H2 adsorbed on amorphous MoO3 with 4.1 OH per nm² (a model of molybdenum's native oxide), carrying the product of Mo(CO)6 → Mo(CO)5* + CO (1.46 nm² periodic slab, gas held at 10 Pa) was studied in transition-state theory on optB88-vdW//r²SCAN+rVV10 (remark: not checked against measurements; one patch of a glass that a learned potential made; the precursor's own reaction is doubtful), where its log10 of the equilibrium fractional coverage by the intact molecule at 250 °C, ignoring reactions equals -7.6. the elementary step CH2CHCH* + * → CHCHCH* + H* on tetragonal MoSi2(112) with Si termination was studied in optB88-vdW//rev-vdW-DF2 (remark: the same calculation in rev-vdW-DF2 missed its lab check), where its forward barrier Ea,fwd, referenced to the adsorbed reactant equals 1.36 eV. Within RPBE-D3//r²SCAN+rVV10, O2 adsorbed on the chlorine-terminated Si0.5Ge0.5(100) surface with a (2×1) dimer reconstruction and a single Cl on each dimer atom (molecular adsorption, coverage 0.82 nm⁻²) (remark: not checked against measurements; one random arrangement of the alloy; at best metastable, as a reacted form is lower in r2SCAN+rVV10; a bond of the surface opens) is found to have an adsorption energy E_ads (negative = exothermic) of -0.39 eV. an isolated neutral Cu–La atom pair (lowest of the calculated electronic states) was studied in scalar-relativistic r²SCAN, where its HOMO energy at 1.3 Å equals -3.57 eV, its HOMO energy at 1.4 Å equals -3.53 eV, its HOMO energy at 1.5 Å equals -3.46 eV, its HOMO energy at 1.6 Å equals -3.35 eV, its HOMO energy at 1.8 Å equals -3.10 eV and its HOMO energy at 2 Å equals -2.88 eV. gadolinium- and titanium-doped Pca2_1 HfO2 with the two dopants on 6.25% and 3.12% of the cation sites respectively and 1.56% of the O sites vacant for charge compensation (stress-free, one SQS (Hf29Gd2TiO63), homogeneous switching, polar layers become spacers and spacers become polar) was studied in GGA-PBEsol (remark: not checked against measurements; another path to the same state is lower), where its activation barrier for ferroelectric switching equals 83.3 meV per formula unit. Mo(CH2CHCH2)4 adsorbed on the Mo (110) facet was studied in rev-vdW-DF2 (remark: this method missed its lab check), where its E_ads (negative if bound) equals -2.42 eV and its formation energy (reference species: Mo(s), CH4(g), H2(g)) equals 11.02 eV. Within r²SCAN, the silver–vacancy complex (Ag(Ni)–Va(Ni)) in orthorhombic NiSi in Pnma (in the lowest-energy configuration along its migration path) (remark: a rival form or path lies close; not checked against measurements) is found to have a minimum principal component of the elastic dipole tensor (positive = expansive) of 3.8 eV, a second-largest principal component of the elastic dipole tensor (positive if the defect expands the lattice) of 5.2 eV and a maximum eigenvalue of the elastic dipole tensor Pij (positive = expansive) of 5.4 eV. Within r²SCAN ΔSCF, Al on Ge's site next to interstitial H in diamond-cubic Ge in Fd-3m (at the measured lattice, charge 0, atom: Ge with 1 Al at 2.41 Å and 3 Ge at 2.43 to 2.44 Å, 2.4 Å from the defect) (remark: such values missed their lab check; one k-point can split like atoms by about 0.3 eV) is found to have a Ge 2p XPS chemical shift relative to the defect-free host of -0.33 eV, an initial-state term of ΔEB(Ge 2p) (defective minus perfect crystal) of -0.32 eV and a final-state term of the Ge 2p CLS (referenced to the defect-free bulk) of -0.01 eV. Within scalar-relativistic MP2, an isolated neutral K–As atom pair (lowest electronic state found, relative to the separated-atom limit) (remark: not checked against measurements) is found to have an interatomic potential energy U(r) at r = 0.9 Å of 169.0 eV, an interatomic potential energy U(r) at r = 1 Å of 112.6 eV, an interatomic potential energy U(r) at r = 1.1 Å of 74.69 eV, an interatomic potential energy U(r) at r = 1.2 Å of 49.47 eV, an interatomic potential energy U(r) at r = 1.3 Å of 32.95 eV and an interatomic potential energy U(r) at r = 1.4 Å of 22.19 eV. A vacancy of C next to a vacancy of C in 3C-SiC in F-43m (3C polytype, charge +1, spin 1/2, about Cs symmetry, nucleus: Si with 4 C at 1.88 to 1.89 Å, 3.05 Å from the atom with the most spin, mean of 2 alike) was studied in HSE (remark: the isotropic part lacks core polarization), where its weakest principal silicon-29 hyperfine coupling equals -14.2 MHz, its ²⁹Si A-tensor principal component of second-largest magnitude equals -14.7 MHz and its largest-magnitude principal value of the ²⁹Si hyperfine tensor equals -21.6 MHz. Within a collision-limit estimate on ωB97M(2)//PBE0-D3(BJ) with Lindemann falloff, the gas-phase reaction CH3C(O)CHCCH2 → CH3CO + CH2CCH (remark: not checked against measurements) is found to have a log10(k_max / s⁻¹) at 300 °C in 100 Pa N2, with k_max an upper bound on the rate constant of -9.5. Within scalar-relativistic LDA, an isolated pair of neutral Si and Xe atoms (lowest electronic state found, relative to the separate atoms) (remark: not checked against measurements) is found to have an interatomic potential energy U(r) at r = 1.2 Å of 70.62 eV, an interatomic potential energy U(r) at r = 1.3 Å of 49.66 eV, an interatomic potential energy U(r) at r = 1.4 Å of 34.54 eV, an interatomic potential energy U(r) at r = 1.5 Å of 23.75 eV, an interatomic potential energy U(r) at r = 1.6 Å of 16.15 eV and an interatomic potential energy U(r) at r = 1.8 Å of 7.187 eV.